At the r²SCAN+rVV10 level, an F atom (in F2HN, which has no bond to the surface; bonded to N; one of 2 alike) of reacted NF3 (split into F2HN (with H from the slab, with no bond to the surface) and F (on Ti)) on TiN(111), with a full layer of NH in the places of the next N (coverage 1.08 per nm²) (remark: an idealized termination; other products may be lower) shows a r(F-N) of 1.42 angstrom and a vertical distance above the highest heavy atom of the adsorbate-free surface of 2.7 angstrom.